DFT results

Within DFT-r2SCAN, Pt2MgGa (space group P4/mmm, No. 123) (on the lattice of Pt2AgGa) is found to have a bulk resistivity at room temperature of 5.8 uOhm cm. NbV2Au3 (space group P4/mmm, No. 123) was studied in DFT-PBEsol, where its bulk resistivity at room temperature equals 22.8 uOhm cm. Mo4Ir3Pt (space group Fmm2, No. 42) was studied in DFT-r2SCAN, where its bulk resistivity at room temperature equals 12.1 uOhm cm. Within DFT-PBEsol, D022 Ni3Al is found to have a bulk resistivity at room temperature of 13.6 uOhm cm. In the lab, Ni3Al (Pm-3m) shows a resistivity of 32.59 μΩ cm (300 K). Within DFT-PBEsol, Mg3Ir2RhSn3 (space group P-62m, No. 189) (on the lattice of Mg3Ir2RhGa3) is found to have a bulk resistivity at room temperature of 12.8 uOhm cm. Within DFT-PBEsol, Ba2SrIn (space group P4/mmm, No. 123) is found to have a bulk resistivity at room temperature of 66.4 uOhm cm. WTiSi (space group Pmmn, No. 59) (on the lattice of WMoSi) was studied in DFT-PBEsol, where its bulk resistivity at room temperature equals 57.5 uOhm cm. Within DFT-PBEsol, Sc6Al2CN (space group Fm-3m, No. 225) (+2.4% uniaxial strain along [111], other dimensions held) is found to have a bulk resistivity at room temperature of 23.2 uOhm cm. Sc3GeS2 (space group P-3m1, No. 164) was studied in DFT-PBEsol, where its bulk resistivity at room temperature equals 41.5 uOhm cm. ZrNbSe4 (space group I-4m2, No. 119) (-1.5% uniaxial strain along [001], other dimensions held) was studied in DFT-PBEsol, where its bulk resistivity at room temperature equals 121.3 uOhm cm. Within DFT-PBEsol, Ge3C (space group R3m, No. 160) (-1.5% uniaxial strain along [11-20]) is found to have a bulk resistivity at room temperature of 55.1 uOhm cm. Pd2Al (space group I4/mmm) was studied in DFT-r2SCAN, where its bulk resistivity at room temperature equals 5.2 uOhm cm. Within DFT-r2SCAN, MgNi2AuN (space group P4/mmm, No. 123) is found to have a bulk resistivity at room temperature of 32.0 uOhm cm. Within DFT-r2SCAN, PtCoGeSi (space group Pmn21, No. 31) is found to have a bulk resistivity at room temperature of 24.3 uOhm cm. Si2CGe (space group P3m1) (+2.4% biaxial strain in the (0001) plane, other dimensions held) was studied in DFT-PBEsol, where its bulk resistivity at room temperature equals 73.7 uOhm cm. Within DFT-r2SCAN, Ba2MgAl7 (space group P-4m2, No. 115) (on the lattice of Ba2ZnAl7) is found to have a bulk resistivity at room temperature of 22.9 uOhm cm. Within DFT-PBEsol, Nb2PtPd (space group I4/mmm) (on the lattice of Nb2PtNi) is found to have a bulk resistivity at room temperature of 8.3 uOhm cm. Within DFT-PBEsol, face-centered cubic Pd (+1.6% uniaxial strain along [111], other dimensions held) is found to have a bulk resistivity at room temperature of 8.5 uOhm cm. Experiment gives unstrained Pd (Fm-3m) a resistivity of 11 μΩ cm (bulk value). HfNi4Au (space group F-43m, No. 216) was studied in DFT-PBEsol, where its bulk resistivity at room temperature equals 12.9 uOhm cm. HfTa2W3 (space group P-3m1) was studied in DFT-PBEsol, where its bulk resistivity at room temperature equals 16.2 uOhm cm. WRh6Sn (space group P4/mmm, No. 123) was studied in DFT-PBEsol, where its bulk resistivity at room temperature equals 17.1 uOhm cm. Within DFT-PBEsol, PtZn2Cu4 (space group I4/mmm, No. 139) is found to have a bulk resistivity at room temperature of 5.5 uOhm cm. Within DFT-PBEsol, Ta2C (space group Pnnm, No. 58) is found to have a bulk resistivity at room temperature of 21.3 uOhm cm. Measurements on Ta2C (hexagonal L'3 type, P63/mmc) find a resistivity of 80 μΩ cm. YNi2Ge2 (space group I4/mmm, No. 139) was studied in DFT-r2SCAN, where its bulk resistivity at room temperature equals 22.7 uOhm cm. Sr2CaZn3 (space group P4/mmm, No. 123) was studied in DFT-PBEsol, where its bulk resistivity at room temperature equals 24.4 uOhm cm. Within DFT-PBEsol, Nb2TiMo4 (space group R3m, No. 160) is found to have a bulk resistivity at room temperature of 11.4 uOhm cm. SrCaAuAg (space group F-43m) was studied in DFT-r2SCAN, where its bulk resistivity at room temperature equals 15.6 uOhm cm. Within DFT-r2SCAN, ScHfW4 (space group F-43m, No. 216) is found to have a bulk resistivity at room temperature of 18.2 uOhm cm. Within DFT-r2SCAN, Ir2RhZn (space group Pmm2) is found to have a bulk resistivity at room temperature of 17.8 uOhm cm. γ''-NbNi3 was studied in DFT-r2SCAN, where its bulk resistivity at room temperature equals 11.0 uOhm cm. Within DFT-PBEsol, HfTaAl4 (space group F-43m, No. 216) is found to have a bulk resistivity at room temperature of 20.0 uOhm cm. TiNi6In (space group P4/mmm, No. 123) was studied in DFT-PBEsol, where its bulk resistivity at room temperature equals 17.4 uOhm cm.